formula & space group & system & functional & result \\
\hline
CdTiSO$_{6}$ & P$\bar{3}$1c, no. 163 & - & OFR2 & effective mass of electrons 1.05 mₑ \\
B2 TiRu & Pm$\bar{3}$m, no. 221 & +1.5% [111] uniaxial strain, lateral dimensions fixed & DFT (LDA) & density of electronic states g(E) within roughly 0.2 eV on either side of the Fermi level 0.263 states/eV per atom; mean Fermi speed 7.016 10⁵ m/s; energy relative to the unstrained structure 3.389 meV atom⁻¹; stress along the uniaxial loading direction (positive for tension) 5.322 GPa \\
MnIr2Ge & Fm-3m & - & LDA (VWN) & density of electronic states g(E) within roughly 0.2 eV on either side of the Fermi level 0.806 states/eV per atom; mean Fermi speed 2.764 10⁵ m/s; spin polarisation near the Fermi level -15.96 %; largest atomic spin magnetic moment 3.541 μB \\
CaCuZn$_{2}$Se$_{4}$ & I$\bar{4}$2m, no. 121 & - & DFT-PBEsol & mean atomic volume 24.4 Å³ per atom \\
TiPtGe & P4/nmm, no. 129 & +2.25% (001) biaxial strain & rMS-RPBEl & mean atomic volume 18.8 Å³ per atom \\
BaAuNiF6 & C2 & - & DFT-r2SCAN & largest atomic spin magnetic moment 1.720 μB \\
Ca$_{3}$RhO$_{6}$ & Fm$\bar{3}$m, no. 225 & - & SCAN & E$_{f}$ -2.08 eV per atom \\
HfMoO5 & Amm2 & at 2 GPa & DFT-PBEsol & density of electronic states g(E) within roughly 0.2 eV on either side of the Fermi level 0.373 states/eV per atom \\